Calculations on Ti<sub>2</sub>MoCo<sub>2</sub>Si<sub>3</sub> (Cmcm) with PBEsol (remark: doubtful: it includes the strain energy of another functional's geometry) yield a formation energy referenced to the Cmcm phases of Ti<sub>3</sub>Co<sub>2</sub>Si<sub>3</sub> and Mo<sub>3</sub>Co<sub>2</sub>Si<sub>3</sub> of -55.98 meV atom⁻¹.
Calculations on TiMo<sub>2</sub>Co<sub>2</sub>Si<sub>3</sub> (Cmcm) with RPBE (remark: doubtful: it includes the strain energy of another functional's geometry) yield a formation energy referenced to the Cmcm phases of Ti<sub>3</sub>Co<sub>2</sub>Si<sub>3</sub> and Mo<sub>3</sub>Co<sub>2</sub>Si<sub>3</sub> of -58.95 meV atom⁻¹.